DFT results

bilayer of α-In2Se3 (fourfold side down) on α-In2Se3 (fourfold side up) midway between AcBbA BcCaB and AcBbA CaAbC stacking, anion sites in capitals, lowest plane first, at a biaxial strain of +2% by DFT (LDA) (remark: not checked against measurements; a layer's own planes slip at some shifts, so it may keep its form only by symmetry) => ΔE_stack vs. AcBbA BcCaB 25.73 meV per unit cell, vdW gap d_vdW (atomic plane to atomic plane) 3.009 Å